Calculated properties

Formula	Symmetry	System	Theory	Result
In₄Si	P1̄	-	DFT-HSE06	DOS within ~0.4 eV of EF 0.364 states/eV per atom
TiVN	P3m1	(112̄0) slab, 5.8 Å thick film	DFT-PBEsol	magnetic moment 0.18 μB per atom
ordered Hg₀.₂Zn₀.₈S	I4̄	Hᵢ⁰ center, 30-atom cell, μi = μi(pure element)	DFT-PBEsol	energy of formation 1.72 eV
magnesium telluride	R3̄m	free-standing 2D crystal, 4 monolayers	rVV10	cleavage energy 0.27 J m⁻²
SrY₂Ni₄Ga₂	C2/m	(010) slab, 6.1 Å thick film	DFT-PBEsol	surface energy γ 1.45 J m⁻²
GdLa₂O₃	-	(101̄0) slab, film thickness ~9 Å, plane indexed on the ordered lattice, Lu replacing the outermost La atoms	DFT-r2SCAN	magnetic moment 1.23 μB per atom
OsClBr₃	Cc	Nb_Os center, 1 out of 6	rVV10	substitutional energy -4.25 eV
Ag3Cu3Sn2	P4mm	Cd substituting for Sn (next to 4 Ag and 8 Cu), 1 in 8	DFT-r2SCAN	length of lattice vector a 4.114 Å; cell length c 7.768 Å; mean dopant-site bond length (CN = 12) 2.828 Å; atomic volume change ΔΩ/Ω0 -0.562 %
Zr₃Sb₄	I4/mmm	Hf_Zr center (14-fold site), 1 out of 15	mBEEF	DOS within ~0.4 eV of EF 0.498 states/eV per atom
Sc₃AuAl₂	P4/mmm	-	DFT-r2SCAN	C33 117.2 GPa; C44 72.49 GPa; polycrystalline Poisson's ratio ν (Hill average) 0.294; polycrystalline longitudinal sound velocity 5.183 km/s; transverse acoustic velocity vT in polycrystalline form 2.797 km/s; Debye temperature from elastic wave velocities 346.3 K
TaMoN	P4/nmm	(101) slab, 5.7 Å thick film	PET-MAD-S 1.6 (machine-learned potential)	surface energy γ 3.42 J m⁻²
V₂RhGa	I4/mmm	(100) slab, 10.3 Å thick film	DFT-PBEsol	DOS within ~0.2 eV of EF 1.018 states/eV per atom
2H-tungsten ditelluride	-	Mg_W center, 1 out of 8	DFT-HSE06	computed energy gap between occupied and unoccupied states 0.000 eV
In₂BiSbO₄	P2/m	-	DFT-PBEsol	enthalpy of mixing ΔH_mix from the R3̄m end members InBiO₂ and InSbO₂ -2.504 meV atom⁻¹
ZrTiVN₃	P3m1	C_N center (next to 3 V and 3 Zr), with 16.7% carbon	AM05	DOS within ~0.4 eV of EF 0.480 states/eV per atom
Ti₂MoCu	Fm3̄m	Mo_Ti⁰ center, 32-atom cell, μi = μi(pure element)	DFT-r2SCAN	energy of formation 0.79 eV